* amorphous InGaZnO4 (cooled at 3 K/ps), O atom (neighbours Ga at 1.86 Å (which has 4 O), Zn at 2.02 Å (4 O), Zn at 2.08 Å (4 O), Zn at 2.17 Å (4 O); 2.56 Å from the defect) at an O vacancy (charge +2; the missing O was bonded to 1 In and 2 Ga; nearest metals Ga at 2.4 Å, Zn at 2.7 Å, Ga at 2.7 Å, In at 2.8 Å and Zn at 2.8 Å): r2SCAN with half a core hole (remark: such values missed their lab check; a learned potential made the glass) shift of the onset of the O K-edge absorption (relative to the same atom without the defect) -0.40 eV, shift of the centroid of the O K-edge absorption (relative to the same atom without the defect) -0.06 eV
* isolated neutral S–Ar atom pair, lowest-energy state found, separate α and β spatial orbitals: scalar-relativistic r2SCAN expectation value of S² (2.8 Å apart) 2.01, expectation value of S² (3 Å apart) 2.01, expectation value of S² (3.25 Å apart) 2.01
* reaction Ru(CH2CHCHCH2)(PhEt)* → Ru(PhEt)* + CH2CHCHCH2* on Ru(0001) precovered with 7.5 H per nm², 1.59 nm² cell, PhEt: ethylbenzene: harmonic transition-state theory on r2SCAN+rVV10//rev-vdW-DF2 (remark: the same calculation in rev-vdW-DF2 missed its lab check on clean surfaces' barriers; the barrier may be far too high, as the path may not begin at the reactant's lowest pose; DFT didn't follow the whole path; may be too fast, as any rise to the separated fragments isn't counted) log10 of the forward rate constant in s⁻¹ (200 °C) 2.2, log10 of the forward rate constant in s⁻¹ (300 °C) 4.0, log10 of the forward rate constant in s⁻¹ (400 °C) 5.3, log10 of the reaction probability per collision from the gas (300 °C, if the layer doesn't block it) 0.0
* a-SiO₂ with 4.1 surface OH sites per nm², etch step (*O)3Si(OH) + H2O(g) + H2O(g) → (*O)2Si(OH)2 + *OH + H2O(g) (H2O breaking the Si-O back bond, with a second H2O as the proton's relay), reacting Si initially has O nearest neighbors at 1.60, 1.63, 1.64 and 1.64 Å and loses its bond to the one at 1.64 Å, 1.45 nm² cell: r2SCAN+rVV10 (remark: one patch of a glass that a learned potential made; one site of one small amorphous model; the surface is metastable, as it has a lower form; charges from the smooth valence density) Bader charge of the reacting Si atom at the transition state 3.25 e
* the gas-phase dissociative ionization e⁻ + RhMe(CO)2 → Rh(CO)2 + CH3⁺ + 2 e⁻: PBE0-D3(BJ)//ωB97X-D3(BJ) (remark: not checked against measurements) thermochemical threshold energy at 0 K 12.21 eV
* monoclinic zirconia, Zr-site Ga (Ga_Zr), charge state -1, free-carrier scattering neglected, defect concentration 1 × 10²⁰ cm⁻³: PBEsol (partly with r2SCAN force constants) + T-matrix and Boltzmann transport (remark: the same calculation in r2SCAN missed its lab check on dopants that give free carriers; the defect's scattering is probably a little low; the host's anharmonic force constants fit less well than usual) mean phonon-defect scattering rate (1.5 THz) 2.3 ns⁻¹, mean phonon-defect scattering rate (2 THz) 8.5 ns⁻¹, mean phonon-defect scattering rate (3 THz) 79 ns⁻¹, mean phonon-defect scattering rate (4 THz) 87 ns⁻¹, mean phonon-defect scattering rate (6 THz) 79 ns⁻¹, mean phonon-defect scattering rate (8 THz) 110 ns⁻¹
* reactant-side complex along the gas-phase abstraction path from Al(C₂H₅)₃ + CH₃ to Al(C₂H₄)(C₂H₅)₂ + CH₄, multiplicity = 2: PW6B95-D3(BJ)//ωB97X-D3(BJ) (remark: not checked against measurements) enthalpy at 298 K relative to the separated reactants -71.2 kJ/mol
* Si_Sc substitutional defect at the coincidence-site interface of Al₃Sc(111) and Ta-terminated WC-structured TaN(0001), lowest-energy site, one solute atom per 0.87 nm², 1:4 surface unit cell match, twist angle 0°, TaN strain -1.6% and -1.6%: r2SCAN (remark: an idealized interface, with no sites tried inside the TaN) shortest Si-Ta distance from the solute 2.70 Å, shortest Si-Al distance from the solute 2.83 Å, shortest Si-N distance from the solute 3.58 Å, Voronoi volume of the Si solute 16.2 Å³
* reaction IrO(cod)* → IrO* + cod* on Ir(211), cod: 1,5-cyclooctadiene: rev-vdW-DF2 (remark: this method puts whole depositions too far uphill) reaction energy (each species adsorbed separately) -0.65 eV
* 4H-silicon carbide, pair made of Si-site P and a C interstitial (P_Si–Cᵢ), 4H polytype, charge 0, spin 1/2, on the hexagonal site of Si, about Cs symmetry, nucleus: C with 4 Si at 1.85 to 1.89 Å, 3.76 Å from the atom with the most spin, mean of 2 alike: PBEsol on HSE06 geometries isotropic ¹³C hyperfine coupling a 22.8 MHz, axial ¹³C hyperfine coupling b (A∥ = a + 2b) 2.35 MHz, net spin on the atom (in its Voronoi cell) 0.025 electrons
* dissociation of adsorbed CCN into adsorbed C2 and adsorbed N on the Ru/Si-terminated (110) surface of CsCl-type RuSi: optB88-vdW//rev-vdW-DF2 (remark: not checked against measurements) reaction energy (each species adsorbed separately) 0.49 eV
* the gas-phase dissociative electron attachment e⁻ + CuCp(CNMe) → Cu(CNMe) + Cp⁻, CNMe: methyl isocyanide: r2SCAN-D4//ωB97X-D3(BJ) (remark: not checked against measurements) thermochemical threshold energy at 0 K 2.10 eV